DFT results

According to RPBE//rev-vdW-DF2, the reaction Ir(Me-amd)(CO)2* + O* → Ir(CO)2* + CH3NC(CH3)(O)NCH3* on Ir(111) (Me-amd: N,N'-dimethylacetamidinate) (remark: this method puts whole depositions too far uphill) has a reaction energy at infinite separation of the adsorbed species of 0.93 eV. At the HSE06 on r2SCAN geometries level, an O atom (bonded to 1 In, 1 Ga and 1 Zn; to 2 In, 1 Ga and 1 Zn without the defect; 2.62 Å from the defect) at an O vacancy holding two H (charge 0; as two H on metals; the missing O was bonded to 2 In and 1 Ga; nearest metals Ga at 1.8 Å, In at 2.1 Å, Zn at 3.0 Å, In at 3.2 Å and Zn at 3.4 Å) in amorphous In-Ga-Zn-O (In:Ga:Zn = 5:1:6) (remark: such values missed their lab check; a learned potential made the glass; includes a lasting rearrangement of the glass) shows a NQCC C_Q for ¹⁷O of 6.30 MHz. According to B3LYP-D4/C-PCM, Ge-Ge bond oxidation by aqueous peracetic acid (Ge cluster model GeH2(GeH3)-GeH3) (extra explicit H2O: 3, etchant: 1 mol/L, mechanism: one-step oxidation) (remark: this method missed its lab check; B3LYP-D4 and ωB97M-V disagree, so the saddle may be misplaced; ωB97M-V's barriers for Ge and SiGe are far above those from measured etch rates) has an increase in Gibbs energy at 25 °C across the pair of points setting the barrier in ωB97M-V of 125.1 kJ mol⁻¹. According to LAK + Boltzmann transport with a constant mean free path, PtGe2 (space group Pnnm, #58) (r2SCAN cell and atomic positions, with b > a > c) (remark: the same calculation in r2SCAN missed its lab check) has an ordinary RH at 295 K (H ∥ a, low-field limit, negative if electron-like) of 8.94 ×10⁻¹⁰ m³/C, a low-field ordinary Hall constant at 295 K for a field applied along the b direction (positive if hole-like) of 2.88 ×10⁻¹⁰ m³/C, a 295 K low-field ordinary Hall coefficient (B along c, electrons negative, holes positive) of 5.16 ×10⁻¹⁰ m³/C and an orientation-averaged normal Hall coefficient at 295 K (low field, negative for n-type conduction) of 5.66 ×10⁻¹⁰ m³/C. At the ωB97M-V//ωB97X-D3(BJ) level, the gas-phase dissociation MoCp(allyl)(CO) → Mo(allyl)(CO) + Cp (remark: not checked against measurements; a ground state's spin is unsure) shows a bond strength (BDE, 0 K) of 4.62 eV. According to r2SCAN+rVV10, the polar Pca2₁ phase of HfO2 with 3.12 cat.% Ca and compensating vacancies on 1.56% of O sites (fully relaxed Hf31CaO63 supercell, one special quasi-random structure) (remark: not checked against measurements) has an ε∞ (mean) of 4.67. According to a mean-field microkinetic model on optB88-vdW//rev-vdW-DF2 (worse than guessing on published processes), the Rh(hfac)(CO)2/NH3 thermal ALD process for Rh on Rh(111) (doses: 10 Pa for 2 s then 100 Pa for 10 s, with 5 s purges, hfac: hexafluoroacetylacetonate) (remark: this model missed its lab check; the model has no sink for the precursor's carbon, so any that stays limits growth; no growth of Rh, with solid C favoured; that may be false, as this functional puts deposition too far uphill; not yet steady) has a net Rh GPC at 100 °C of 0.0059 atoms/nm². At the r2SCAN+rVV10 level, H2O adsorbed on a full inhibitor layer of bis(dimethylamino)dimethylsilane (bound by SiMe2(NMe2)2 → SiC4H12N* + C2H6N*; 1.3 per nm²) on bare W(110) surface (1.48 nm² of surface per supercell) (remark: this method missed its lab check on layers' densities and losses) shows an E_ads of the molecule (negative = bound) of -0.36 eV.